Simulation summary

Co2 Fe3 In1 Ir2 (Pmmm)
functional: DFT-PBEsol
mean distance from Co to its 8 nearest neighbours: 2.573 Å